compound & symmetry & method & result \\
\hline
Cs$_2$Ag$_3$BH$_4$ & P3m1 & r²SCAN+rVV10 & net magnetization 0.00 Bohr magnetons per atom \\
calcium lead bromide (CaPbBr$_4$) & P2$_1$/c & r2SCAN meta-GGA & largest principal effective mass of holes 2.17 m0; splitting between the top two valence bands at the VBM 0.46 eV; closest approach in energy of the next band to the lowest conduction band in the vicinity of the CBM 0.09 eV; minimum splitting between the top two valence bands near the VBM 0.36 eV; average effective mass of the heavier carrier (r2SCAN) 0.99 m0; heavier-to-lighter carrier mean effective mass ratio (r2SCAN) 1.18 \\